r2SCAN meta-GGA gives TiTa3In2C2 (P3m1) an electrons per atom (filled shells, In 5p) of 2.3, a band centre from the Fermi level (filled shells, In 5p) of -3.69 eV, an electrons per atom (filled shells, C 2p) of 3.3 and a band centre from the Fermi level (filled shells, C 2p) of -4.92 eV.
r2SCAN meta-GGA predicts that Mg4RhIn3 (P4/mmm) has an elastic constant (C11) of 98.5 GPa, an elastic constant (C12) of 36.6 GPa, an elastic constant (C13) of 50.6 GPa, an elastic constant (C33) of 57.6 GPa, an elastic constant (C44) of 18.4 GPa and an elastic constant (C66) of 40.1 GPa.
HSE06 hybrid DFT predicts that CsAg3Se2 (C2/m) has a calculated band gap of 0.97 eV.
r²SCAN+U predicts that KFeMo2O8 (P-3m1) has a bulk modulus of 40 GPa.
r2SCAN meta-GGA gives ScZrZn2Ga2 (P-3m1) a states at the Fermi level of 0.39 per eV per atom.
r2SCAN meta-GGA predicts that ThCoGe (Cmcm) has a mean Bader charge (Th) of 1.70 e, a mean Bader charge (Co) of -0.66 e and a mean Bader charge (Ge) of -1.04 e.
r2SCAN meta-GGA predicts that Ca4Rh7Bi6 (Im-3m) has a volume of 21.1 Å³ per atom.
r2SCAN meta-GGA gives Sr3Au4Al4 (Immm) a mean Bader basin volume (Sr) of 18.2 Å³, a mean Bader basin volume (Au) of 35.2 Å³ and a mean Bader basin volume (Al) of 12.4 Å³.
HSE06 hybrid DFT predicts that CsFe2SnCl8 (C2/m) has a calculated least direct gap of 0.65 eV.
r2SCAN meta-GGA predicts that La3Mg7Pt4 (C2/m) has an elastic constant (C46) of 6.7 GPa.
r2SCAN meta-GGA gives Pb2PtPuO6 (C2/m) a net magnetic moment of 0.00 μB per atom.
r2SCAN meta-GGA predicts that the 193Ir nuclear gamma resonance (NGR) spectrum of Cr2IrC (P6_3/mmc) has an isomer shift against Ir metal (Ir) of 0.61 mm/s.
r2SCAN meta-GGA gives MgWRu2 (Fm-3m) a states at the Fermi level per eV per atom of its element (W 5d) of 0.14 and a states at the Fermi level per eV per atom of its element (Ru 4d) of 0.080.
r2SCAN meta-GGA predicts that ordered Ba1.5Sr0.5YSbO6 (R3) has a shear modulus of 66.4 GPa, a Young's modulus of 172 GPa, a Poisson ratio of 0.30, a density of 6.25 g/cm³, a hydrostatic bulk modulus of 142 GPa and a universal anisotropy index of 0.10.
r2SCAN meta-GGA predicts that Sc2NiP (P2_1/m) has a bulk modulus of 113 GPa.
r²SCAN+U gives BaLaMnO4 (I4mm) a magnetisation of 0.46 T and a spin polarisation at Fermi level of 100 %.